* gas-phase ligand exchange NbCp(CO)4 + Al(CH3)3 → Nb(CH3)(CO)4 + Al(CH3)2Cp: ωB97X-D3(BJ) r(Nb–C) for the bond formed in the first product 2.15 Å, Nb–C Mayer bond order in the first product (new bond) 1.01, Hirshfeld partial charge on the Nb atom of the first product 0.47 e, interatomic distance R(Al-C) of the newly created bond in the second product 2.26 Å, Al-C Mayer BO (bond formed, product 2) 1.88, Hirshfeld charge on Al in the second product 0.50 e
* bare AlN(10-10), ordered monolayer of the sulfonic acid C12H26O3S (R-SO3H → RSO3* + H*, R = dodecyl, H* on a surface anion), 4.32 molecules per nm², 2 per cell: rev-vdW-DF2 (remark: not checked against measurements) ΔE_rxn per molecule (vs uncoated surface + gas, negative if favourable) -5.23 eV, area-normalised energy of reaction between the uncoated substrate and the vapour (negative when exothermic) -22.6 eV/nm²
* Ag_4 cluster on β-Si3N4(10-10) with 4.5 NH2 and 4.5 NH groups per nm², unreacted with the surface: r2SCAN+rVV10 (remark: this method missed its lab check) total energy difference, heaped or upright configuration minus flat-lying configuration 0.32 eV
* excess Ag atom in non-crystalline Mo2C, relaxed from the largest voids, mean over sites: r2SCAN meta-GGA (remark: a learned potential made the glass) net atomic charge of Ag from Bader analysis, saddle point of the easiest hop -0.43 e, Bader atomic volume of Ag at the saddle point of the lowest-barrier jump 17.4 Å³, m_Ag at the transition state (TS) of the lowest-barrier hop 0 μB, nearest-neighbour distance of Ag at the saddle point of the lowest-barrier hop 2.41 Å
* zinc-blende ZnSe (F-43m), vacancy of Se next to interstitial H, charge +1, atom: Zn with 3 Se at 2.37 Å, 3.0 Å from the defect: r2SCAN meta-GGA QTAIM atomic charge of Zn in the ground state 0.77 e, change in Zn Bader charge relative to the perfect crystal -0.03 e
* amorphous Ga-Zn oxide (Ga:Zn = 1:5), Zn atom (bonded to 4 O; 3.12 Å from the defect) at an O vacancy holding one H (charge -1; as H on metal; the missing O was bonded to 5 Zn; nearest metals Zn at 2.0 Å, Zn at 2.0 Å, Zn at 2.2 Å, Zn at 2.4 Å and Zn at 2.5 Å): HSE06 on r2SCAN geometries (remark: such values missed their lab check; a learned potential made the glass; it may ionize in a larger cell; metals trap two of the electrons, and in HSE06 such forms are almost never as stable as charge +1) ⁶⁷Zn quadrupolar coupling constant C_Q 21.6 MHz
* α-Al2O3 (R-3c), Mg on Al's site next to interstitial H, net spin 1 μB at charge +1 and 0 μB at charge 0, in a metastable form at charge +1: HSE06 hybrid DFT (remark: one charge is never the lowest (negative U)) ΔQ (+1/0) 1.86 amu^½ Å, largest single-atom relaxation between charge states +1 and 0 0.24 Å
* dangling-bond center Ga2Al≡As• near the interface between Al2O3 and an As-terminated GaAs(001) substrate, 1.0 Å into the GaAs from interface 2, the lower As-terminated (001) face of GaAs against Al2O3, total charge -1, reaction: As-H + H in a bond of the channel → bare As + H2: r2SCAN meta-GGA (remark: one path at one site in one model; a route with other bond changes is lower; the bonds that change differ from those named; only H's modes are counted; not checked against measurements) zero-point energy of the transition state minus that of the reactant state, with hydrogen -0.090 eV, zero-point energy contribution to the forward reaction barrier for deuterium -0.064 eV, zero-point shift of the backward barrier, protium -0.087 eV, change in reverse barrier height due to zero-point energy, D case -0.061 eV, zero-point energy correction to the reaction energy, with hydrogen -0.003 eV, ΔE_ZPE (reaction, D) -0.002 eV
* α-Ga2O3 (R-3c) with Zr on 6.25% of the Ga sites (2.6×10²¹ cm⁻³), periodic array of neutral dopants, at the undoped r2SCAN lattice, no spin-orbit coupling: TASK on r2SCAN geometries (remark: the same calculation in HSE06 missed its lab check; dopant states pin the Fermi level, so the carrier count is an estimate) m*_opt (undoped host, rigid bands, same electron concentration) 0.508 m_0, unscreened ħω_p (undoped host, rigid bands, same electron concentration) 2.40 eV
* Si-site vacancy in the interface region of SiO2 on a 4H-SiC(1-100) substrate, 5.6 Å into the 4H-SiC from interface 2, at a site bonded to 4 C: HSE06 hybrid DFT (remark: one site in one model; this method missed its lab check) isotropic part of the C-13 hyperfine tensor on the atom with the most spin, charge state -2 67.2 MHz
* enol form of acetylacetone adsorbed on the clean GaP(110) surface, coverage 0.80 per nm², intact: r2SCAN+rVV10 minimum O-Ga distance between adsorbate O and surface Ga 2.03 Å, largest O-H bond length change, adsorbed minus free molecule -0.037 Å, largest C-O bond length change, adsorbed minus free molecule 0.024 Å, largest adsorption-induced change in C-C bond length -0.017 Å
* CHC(O)CCO on the (100) surface of iridium: r2SCAN+rVV10//rev-vdW-DF2 (remark: the same calculation in rev-vdW-DF2 missed its lab check) formation energy E_f with respect to gaseous CH4, H2O and H2 5.43 eV
* wurtzite-phase Al0.67Sc0.33N(0001) layer between two platinum (111) contacts held at the same potential, 8 cation planes thick, ordered alloy with zigzag chains of the rarer cation, fcc Pt strained to fit the film, abrupt single-domain model, with Ta in place of the metal of the electrode's first plane at its top interface, polarized toward the top interface: RPBE on r2SCAN+rVV10 geometries (remark: not checked against measurements; an electrode reconstructed) E⊥ in the film (normal to the film plane, negative if opposing P) -0.2 MV/cm
* Nb in place of one Si atom 5.4 Å below the Si-terminated C49-TiSi2(021) surface, axes a < c < b: rev-vdW-DF2 (remark: the real surface would probably be partly covered by its own adatoms) Δz of Nb from the topmost clean-surface atoms (positive outward) -5.68 Å, deviation of the niobium atom from the regular lattice position 0.64 Å, nearest Nb–Si separation 2.65 Å, nearest Nb–Ti separation 2.66 Å, Nb Bader charge 0.34 e, maximal displacement magnitude among host atoms 0.31 Å
* gaseous SiH2(NSi2H6), name: (disilylamido)dihydridosilicon: binary-encounter-Bethe (BEB) theory on G0W0 levels//ωB97X-D3(BJ) (remark: not checked against measurements) total electron-impact ionization cross section at 10 eV 0.276 Å², total electron-impact ionization cross section at 12 eV 0.703 Å², total electron-impact ionization cross section at 15 eV 2.61 Å², total electron-impact ionization cross section at 20 eV 6.43 Å², total electron-impact ionization cross section at 30 eV 11.5 Å², total electron-impact ionization cross section at 50 eV 14.7 Å²
* Nb(110) + 26.1 O/nm² (adsorbed on the bare surface), 0.92 nm² cell: r2SCAN+rVV10 (remark: a rebuilt layer, which a real surface needn't reach; from a provisional projection) mean ICOHP per O–Nb bond, added O with 4 Nb neighbours -3.27 eV, average covalent bond order ICOBI between O and Nb for newly added O bonded to 4 Nb 0.40
* Cu (Fm-3m, #225), Si atom adsorption on the (100) surface, unreconstructed, with the step along [011], on the vicinal (9 -1 1) surface with terraces 11.4 Å wide, one Si per 7.6 Å of step, with Si at the step, bonded to 2 Cu of the step's foot, 2 Cu of the terrace and 1 Cu of the step's edge: RPBE on rescaled PBEsol geometries (remark: not checked against measurements) relative energy ΔE with respect to the most favorable terrace site -0.29 eV
* Cu(acac)2 adsorbed on Al-terminated θ-CuAl2(001) precovered with 16.4 H per nm², 1.83 nm² cell, acac: acetylacetonate: rev-vdW-DF2 (remark: the surface itself rearranges; the layer rearranges into a higher form than its reference, and a lower one may exist; may include a further rebuilding of the surface) adsorbate net charge from Bader charge analysis -1.90 e, work-function difference between the surface with and without the adsorbate -1.45 eV, maximum harmonic vibrational wavenumber of the adsorbate 3112 cm-1
* Co (P63/mmc), S migration by the interstitial mechanism, ferromagnetic: PBEsol on rescaled RPBE geometries (remark: not checked against measurements) migration barrier for 3D diffusion without ZPE correction 0.85 eV, Em for 3D diffusion (incl. RPBE ZPE) 0.85 eV
* O3≡Si• dangling bond near the SiO2/Si0.5Ge0.5(001) interface, with the Si0.5Ge0.5 pseudomorphically strained to Si, 3.6 Å into the amorphous SiO2 from interface 2, total charge 0, reaction: Si• + H2S → Si-SH + H: r2SCAN meta-GGA (remark: one path at one site in one model; an end point may not be fully relaxed; only H's modes are counted, with one too many at the saddle; not checked against measurements) zero-point energy of the transition state minus that of the reactant state, with hydrogen -0.149 eV, zero-point energy contribution to the forward reaction barrier for deuterium -0.105 eV, zero-point shift of the backward barrier, protium 0.023 eV, change in reverse barrier height due to zero-point energy, D case 0.017 eV, zero-point energy correction to the reaction energy, with hydrogen -0.172 eV, ΔE_ZPE (reaction, D) -0.122 eV
* Mg and Ta co-doped wurtzite GaN (8.33% and 4.17% of cation sites, respectively), stress-free, one quasi-random Ga42Mg4Ta2N48 cell, uniform polarization reversal through the layered hexagonal structure: DFT (PBEsol) (remark: the same calculation in r2SCAN+rVV10 missed its lab check; real films switch at far lower fields) intrinsic coercive field from the maximum slope of the switching path, forward 32.5 MV/cm, intrinsic switching field from the maximum slope of the energy path, backward 33.5 MV/cm
* RuTi (Pm-3m), Ni on Ru's site, rich limits set by the pure elements or spontaneous vacancies, ignoring other compounds: PBEsol on r2SCAN geometries (remark: not checked against measurements) heat of solution of bulk nickel at the Ru-rich limit 1.06 eV, heat of solution of bulk nickel at the Ti-rich limit -0.45 eV
* single Co adatom on the Al(111) surface whose outermost layer is one-quarter Mg: r2SCAN+rVV10 (remark: the adatom is metastable, as it's lower once it enters or rearranges the surface; functionals disagree on its spin; the added element's arrangement is assumed) energy change for site exchange with a surface atom -1.197 eV
* 4H-SiC (P6_3mc, #186), scandium-fluorine pair (Sc_{Si}–F_{i}), 4H polytype, charge -1, spin 1/2, on the quasi-cubic site of Si, about C1 symmetry, nucleus: Si with 4 C at 1.87 to 1.89 Å, 4.38 Å from the atom with the most spin: HSE06 hybrid DFT (remark: this charge is never the stable one) Voronoi spin population of the atom 0.017 electrons, net s-electron spin within the atom's projector augmented-wave sphere 0.002 electrons, Np↑ − Np↓ in the atom's PAW sphere 0.009 electrons, Nd↑ − Nd↓ in the atom's PAW sphere 0.003 electrons
* clean (110) surface of GaSb, reaction H2S(g) → SH* + H* (dissociative adsorption; SH goes to the Ga atom and H to the Sb atom) at two bonded surface atoms (bare Ga and bare Sb), 1.58 nm² cell: rev-vdW-DF2//r2SCAN+rVV10 (remark: r2SCAN+rVV10 missed its lab check on barriers) barrier height referenced to the adsorbed state 1.04 eV, relative energy of the transition state (zero = separated reactants) 0.38 eV, reverse barrier 0.99 eV
* amorphous ternary oxide containing indium and zinc in a mole ratio of 1 to 1, O atom (neighbours Zn at 1.92 Å (which has 4 O), Zn at 1.98 Å (4 O), In at 2.12 Å (5 O), In at 2.53 Å (5 O); 2.38 Å from the defect) at an O vacancy with one H 4.1 Å away (charge -1; as H on metal; the missing O was bonded to 2 In and 2 Zn; the metals nearest to the vacant site are Zn at 1.6 Å, In at 1.8 Å, In at 2.5 Å, In at 3.1 Å and Zn at 3.3 Å): LAK on r2SCAN geometries (remark: such values missed their lab check; a learned potential made the glass; metals trap two of the electrons, and in HSE06 such forms are almost never as stable as charge +1) electric quadrupole coupling constant C_Q of the O-17 nucleus 2.68 MHz, electric-field-gradient (EFG) asymmetry η 0.53
* amorphous ternary oxide containing indium and gallium in a mole ratio of 1 to 5, O atom (neighbours Ga at 1.89 Å (which has 4 O), Ga at 1.90 Å (4 O), Ga at 2.02 Å (4 O); 1.98 Å from the defect) at an O vacancy (charge 0; the missing O was bonded to 3 Ga; nearest metals Ga at 1.5 Å, Ga at 1.7 Å, Ga at 1.9 Å, Ga at 3.6 Å and Ga at 3.6 Å), 1 eV broadening, energy scale calibrated to ZnO's measured peak: r2SCAN with half a core hole (remark: not checked against measurements; a learned potential made the glass) O K-edge XAS peak cross-section (1st of 5 peaks) 0.76 Mb, maximum cross-section σ_max of O K-edge absorption peak 2 of 5 0.76 Mb, O K-edge XANES intensity at the top of peak 3 of 5 (as a cross section) 0.87 Mb, O K-edge XAS peak cross-section (peak 4 of 5) 0.90 Mb, O K-edge XAS peak cross-section (peak 5 of 5) 0.88 Mb
* Ga-substituted polar orthorhombic ZrO2 with Ga on 6.25% of cation sites and 1.56% of the O sites vacant to compensate it, clamped to the polar phase's (111) plane at +3% biaxial strain, in its own lowest orientation, one quasi-random Zr30Ga2O63 cell: r2SCAN+rVV10 (remark: the best-oriented polar phase is strongly distorted) cell volume per cation 34.66 Å³, mean in-plane stress (tensile positive) 5.0 GPa
* clean Ti(0001) single-crystal surface, ordered monolayer of the carboxylic acid C13H26O2 (R-COOH → RCOO* + ½ H2, R = dodecyl): BEEF-vdW on rev-vdW-DF2 geometries (remark: this kind of calculation missed its lab check; r2SCAN+rVV10's magnetism here may be an artefact; at one density or more, a carboxylate has bent over, and binds through its carbon too; at one density or more, without spin, though the layer may be magnetic) molecular areal density of lowest energy per molecule (candidates 3.85, 4.49 and 5.39) 3.85 molecules/nm²
* gas-phase protolysis Ti(N(CH3)2)3Cp + HCOOH → Ti(N(CH3)2)3(HCOO) + CpH: ωB97X-D3(BJ) reacting Ti-C bond length in reactant 1 2.39 Å, Mayer bond order (MBO) of the reactive Ti–C bond in the first reactant 1.74, Ti Hirshfeld charge (first reactant) 0.44 e, d(H–O) of the reacting bond in the second reactant 0.97 Å, Mayer bond order of the second reactant's reacting hydrogen–oxygen bond 0.95
* a free-standing (001) film of 6 cation layers cut from polar orthorhombic (Pca21) HfO2, polar axis c, with 1 HF taken up on each face per 26 Å² cell, faces named by its polarization as cut: HSE06 on r2SCAN+rVV10 geometries (remark: not checked against measurements; the film left that phase as it relaxed, and what it became depends on the search; rough, as the bare film leaves this phase) ΔE per adsorbed HF with respect to the clean film (negative when adsorption is favored) -2.245 eV
* GaN, calcium-manganese pair (Ca_{Ga}–Mn_{Ga}), net spin 3 μB at charge 0 and 4 μB at charge -1: r2SCAN + one-dimensional multiphonon theory with HSE06 coupling (remark: such values missed their lab check badly, and real capture can be far faster) σn (direct multiphonon, 300 K, q = 0) 2.3e-17 cm²